1. L12 VPd3, Rh dopant on a vanadium site, substituted fraction x = 1/8: r²SCAN+rVV10 (remark: doubtful) net magnetic moment of the simulation cell (spin only) 12.77 μB